First-principles data

Crystal  Case  Theory  Remark  Result
isolated neutral Cr–Kr diatomic system  lowest-energy electronic solution found, head-on encounter, energy as E_CM  scalar-relativistic MP2  not checked against measurements  minimum interatomic separation R_min in a collision at 1 eV 2.248 Å; minimum interatomic separation R_min in a collision at 3 eV 1.957 Å; minimum interatomic separation R_min in a collision at 30 eV 1.343 Å; minimum interatomic separation R_min in a collision at 100 eV 1.047 Å; minimum interatomic separation R_min in a collision at 300 eV 0.805 Å; minimum interatomic separation R_min in a collision at 1000 eV 0.564 Å
isolated neutral Na–Fe diatomic system  lowest-energy electronic solution found, head-on encounter, energy as E_CM  scalar-relativistic r2SCAN  not checked against measurements  minimum interatomic separation R_min in a collision at 1 eV 1.861 Å; minimum interatomic separation R_min in a collision at 3 eV 1.653 Å; minimum interatomic separation R_min in a collision at 10 eV 1.375 Å; minimum interatomic separation R_min in a collision at 30 eV 1.118 Å; minimum interatomic separation R_min in a collision at 100 eV 0.855 Å; minimum interatomic separation R_min in a collision at 300 eV 0.614 Å
an isolated pair of neutral Cr and Lu atoms  lowest electronic state found, head-on collision, by centre-of-mass energy  scalar-relativistic MP2  not checked against measurements  minimum interatomic separation R_min in a collision at 100 eV 1.024 Å; minimum interatomic separation R_min in a collision at 300 eV 0.826 Å; minimum interatomic separation R_min in a collision at 1000 eV 0.619 Å; minimum interatomic separation R_min in a collision at 3000 eV 0.4473 Å
isolated neutral Ge–Sb diatomic system  lowest-energy electronic solution found, head-on encounter, energy as E_CM  scalar-relativistic MP2  not checked against measurements  minimum interatomic separation R_min in a collision at 1 eV 1.869 Å; minimum interatomic separation R_min in a collision at 3 eV 1.782 Å; minimum interatomic separation R_min in a collision at 10 eV 1.614 Å; minimum interatomic separation R_min in a collision at 30 eV 1.394 Å; minimum interatomic separation R_min in a collision at 100 eV 1.125 Å; minimum interatomic separation R_min in a collision at 300 eV 0.895 Å